First-principles data

formula  symmetry  system  method  remark  effective mass of electrons [m0]
BaOCl  C2/m  -  rVV10  doubtful  1.33
RbCl2F  P4/mmm  -  LDA (VWN)  -  0.56
In2LiNaTe4  I-4, #82  -  DFT (r2SCAN)  -  0.25
ZrHfBa2Si2O10  P-1, #2  -  OFR2  -  1.09
La3Au3BiSbPH3  R3  -  DFT-PBEsol  doubtful  0.28
Hf2SrBaO6  R3, #146  -  DFT (r2SCAN)  -  0.47
GaYSe3  P3m1, #156  -  DFT (LDA)  doubtful: the gap is so narrow that the bands may be inverted  0.15
Pb4SrSeS4  Imm2, #44  -  GAM  doubtful  0.44
MgCaSrAs2  Cmc2_1, #36  -  HISS  -  0.33
RbCsGeF4Br2  I-4m2, #119  -  HSE12s  -  0.55
Al4InP3As2  R3m, #160  -  PBEsol+D3(BJ)  -  0.34
Cu2ScYTe4  P2/m, #10  -  optPBE-vdW  doubtful: the gap is so narrow that the bands may be inverted  0.35
AlAu2NaF6  R-3, #148  -  r2SCAN+rVV10  -  0.53
In5AgS4Se4  P-42m, #111  -  DFT (r2SCAN)  -  0.17
SnSbO2I  I4mm  -  revTPSS  -  0.26
AuScO2  P6_3/mmc, #194  +1% biaxial strain in the (0001) plane, other dimensions held  DFT-PBEsol  -  0.63
SnGe5Se5Te  P3m1, #156  -  DFT-PBEsol  doubtful: the gap is so narrow that the bands may be inverted  0.11
Zn3BeS4  I-42m, #121  -  SG4  -  0.22
Ba2HFBr2  P-4m2, #115  -  DFT (r2SCAN)  -  0.55
Mg3ZnSe2Te2  R3m  -  hybrid DFT (HSE06)  -  0.17
Al5In2P3As4  R3m, #160  -  optB88-vdW  doubtful  0.11
YIn2ScO6  P1  -  DFT-PBEsol  -  0.35
SnSi3O8  Pmmm  -  DFT (r2SCAN)  -  0.38
PbSn2Te2Se  C2  -  DFT (r2SCAN)  -  0.14